Computed values

| Crystal | Space group | Theory | DOS at the Fermi level [per eV per atom] |
|---|---|---|---|
| Ba2Au6InSi | R-3m | DFT-r2SCAN | 0.34 |
| Ca₂AuZn₄Ga₃ | #115 | DFT-r2SCAN | 0.39 |
| NaSc₃Cl₈ | #166 | r²SCAN+rVV10 | 0.25 |
| Y₂Al₂Ge₃ | #12 | DFT-r2SCAN | 0.55 |
| La₄Mn₂As₅ | #164 | r²SCAN+rVV10 | 0.30 |
| ScHf2P2 | P4/mbm | DFT-r2SCAN | 0.39 |
| Mn3ZnC2 | P63/mmc | DFT-r2SCAN | 0.36 |
| Sr2CaTaO6 | P21/c | DFT-r2SCAN | 0.42 |
| Ru2FeGa | P4/mmm | DFT-r2SCAN | 0.77 |
| Nb3PtN | Cmcm | DFT-r2SCAN | 0.71 |
| Ni₃CrSe₂S₂ | #35 | DFT-r2SCAN | 0.72 |
| Ca2Ag3Sn5 | Cmc21 | DFT-r2SCAN | 0.39 |
| Ca₃IrSi₃ | #63 | DFT-r2SCAN | 0.43 |
| Ni5InSb | P4/mmm | DFT-r2SCAN | 0.28 |
| CuMnSn₂Te₅ | #36 | r²SCAN+rVV10 | 0.49 |
| CaPd3P2 | C2/m | DFT-r2SCAN | 0.45 |
| PdAuSe2 | R-3m | DFT-r2SCAN | 0.52 |
| Y₂RhIr | #123 | DFT-r2SCAN | 0.44 |
| Sc₂Ag | #62 | DFT-r2SCAN | 0.72 |
| CaRuIrGe₂ | #119 | DFT-r2SCAN | 0.48 |
| La2Fe3 | P-3m1 | r²SCAN+rVV10 | 0.93 |
| La₃Ni₄As₄ | #71 | DFT-r2SCAN | 0.44 |
| PtAu₈Zn₂ | #12 | DFT-r2SCAN | 0.30 |
| RuCuAl₂ | #123 | DFT-r2SCAN | 0.35 |
| RuCuZnGa | #47 | DFT-r2SCAN | 0.35 |
| Y₆BiAs₂P₃ | #12 | DFT-r2SCAN | 0.10 |
| La₂NiFeO₆ | #12 | r²SCAN+U | 0.12 |
| FeCoP | #62 | DFT-r2SCAN | 0.25 |
| BaNbS₃ | #221 | DFT-r2SCAN | 0.28 |
| Ti2AuZn2 | P4/mbm | DFT-r2SCAN | 0.61 |
| Ca₂Pt₄Zn₅ | #69 | DFT-r2SCAN | 0.23 |
| Ir₂FeGa | #123 | DFT-r2SCAN | 0.27 |